Calculated properties

- an SnS-type monolayer of PbGeTe2 (Ge and Te above, Pb and Te below), in a form with no polar shift, on its own relaxed lattice: r2SCAN+rVV10 (remark: not checked against measurements) energy relative to the polar form 100.10 meV per 4-atom cell